With PBEsol, we obtain for La2YCu3O6 [C2/m] a formation energy per atom of -2.38 eV per atom.
Calculations on the (110) surface of Ti2MoAl [P4/mmm] (6.8 Å film) with r²SCAN+SOC yield a surface energy γ of 2.26 J/m2.
With OFR2, we obtain for Ag₂Al₃ [#166] a DOS near EF (about ±0.4 eV) of 0.308 states/eV per atom.
Calculations on the (0001) facet of Au₆AgSn₈ [#148] (12.5 Å film) with rev-vdW-DF2 (remark: doubtful: it includes the strain energy of another functional's geometry) yield a surface energy γ of 0.40 J/m2.
Calculations on ordered Ba₀.₅Sr₀.₁₂₅Ca₀.₃₇₅ [#123] with r²SCAN+SOC yield a DOS near EF (about ±0.4 eV) of 1.529 states/eV per atom.
Calculations on BaMg₅Ga₂ [#71] with PBEsol yield a ΘD (elastic) of 313.1 K.
Calculations on Hf substituting for Ti in L12 TiIr3 [Pm-3m] (1 in 8) with r²SCAN+SOC yield a DOS near EF (about ±0.4 eV) of 0.691 states/eV per atom.
With r²SCAN+SOC, we obtain for P incorporated on the N sublattice in ZrWN [#129] (1 in 8) a DOS near EF (about ±0.4 eV) of 0.776 states/eV per atom.
With TM, we obtain for a neutral missing Nb atom in ordered Ta₀.₅Nb₀.₅Al [#123] (32-atom cell, from the pure elements) an E_form of 2.11 eV.
With v2-sregTM, we obtain for the (001) facet of CsTeSe₃ [#14] (13.1 Å film) an IP of 3.94 eV.
Calculations on the (010) facet of RbAgH₂Br₄ [#23] (12.1 Å film) with r2SCAN yield a surface energy γ of 0.08 J/m2.
Calculations on Sb incorporated on the Te sublattice in Na₃TeH [#194] (1 in 6) with RS-DDH yield a net spin magnetisation per cell of 1 μ_B and a maximum site-projected spin moment of 0.431 μ_B.
Calculations on the (112̄0) facet of Ta₂V₂CN₃ [#156] (6.2 Å film) with HSE06 yield a calculated bandgap energy of 0.00 eV.
With BLYP, we obtain for Fe₂Ni [#62] a DOS near EF (about ±0.4 eV) of 0.946 states/eV per atom, an electron spin polarization in an energy window around EF of -47.65 % and a maximum site-projected spin moment of 2.630 μ_B.
With HISS, we obtain for the (100) surface of Fe4ZnGa [C2/m] (10.5 Å film) a DOS near EF (about ±0.2 eV) of 0.217 states/eV per atom, an electron spin polarization in an energy window around EF of 25.03 % and a maximum site-projected spin moment of 2.978 μ_B.
With LDA, we obtain for CsZnBr3 [C2/m] (remark: doubtful: it relaxed to a cell whose proportions differ from the given one's by over 8%) an average volume per atom of 31.2 Å³/atom.
With LDA (VWN), we obtain for Pb₃SnSe₄ [#65] a calculated electronic gap between occupied and empty levels of 0.019 eV.
Calculations on Rh₄Pt₅ [#139] with TASK yield a DOS near EF (about ±0.2 eV) of 1.728 states/eV per atom.
With rVV10, we obtain for Zn substituting for Mg in MgHfIr2 [P4/mmm] (1 in 8) (remark: doubtful: it includes the strain energy of another functional's geometry) a substitution energy of 0.51 eV.
With PBEsol, we obtain for AgCu₆Ga [#38] an average volume per atom of 12.4 Å³/atom.
Calculations on Fe3Ge [Fm-3m] with PBEsol+DMFT yield a largest long-lived d-shell local moment in the paramagnetic state of 2.406 μ_B and a maximum equal-time d-shell moment of 2.647 μ_B.
With PBEsol, we obtain for the (001) facet of Ti₃CN₂ [#63] (8.5 Å film) a DOS near EF (about ±0.2 eV) of 0.313 states/eV per atom.
Calculations on the (11-20) surface of MgLaCuP2 [P3m1] (8.2 Å film) with mBEEF (remark: doubtful: it includes the strain energy of another functional's geometry) yield a surface energy γ of 0.87 J/m2.
Calculations on Pt substituting for Ir in MoIrO6 [P4/mnc] (1 in 4) with PBEsol yield a DOS near EF (about ±0.4 eV) of 0.415 states/eV per atom.
With rVV10, we obtain for Sn incorporated on the Hf sublattice (site 2 of 3) in Hf₃ZrS₇Se [#156] (1 in 12) a substitution energy of 3.75 eV.
Calculations on the (100) facet of CuBiSF₂ [#63] (3.8 Å film) with PBEsol yield an electron affinity (EA) of 3.51 eV.
With HSE06, we obtain for a neutral missing Ag atom in AgCu₂ [#139] (27-atom cell) a DOS near EF (about ±0.4 eV) of 0.235 states/eV per atom.
With r2SCAN, we obtain for Hf incorporated on the Zr sublattice in ZrIr₃B₄ [#176] (16.7% Hf) an a of 7.582 angstrom, a cell length c of 3.526 angstrom, an average nearest-neighbor distance at the 18-coordinate dopant site of 2.787 angstrom and a change in average atomic volume of -0.203 %.
With PBEsol, we obtain for Hg₂Al₇InSb₈Te₂ [#6] a hole effective mass (harmonic mean over directions) of 0.128 m_e and a ΔE_mix vs. R3m HgIn₄Sb₄Te and R3m HgAl₄Sb₄Te of 1.501 meV per atom.
Calculations on the (001) facet of YbNi₄P₂ [#136] (3.5 Å film) with r²SCAN+rVV10 yield a work function Φ of 4.02 eV.
With rigid-ion Morse (force field), we obtain for Mg5Zn2O7 [Immm] a bulk modulus B0 of 174 GPa.
With r2SCAN, we obtain for Zr substituting for Y in YGe2TaO8 [I-4m2] (1 in 4) an a of 6.744 angstrom, a cell length c of 6.239 angstrom, an average nearest-neighbor distance at the 8-coordinate dopant site of 2.203 angstrom and a change in average atomic volume of -0.639 %.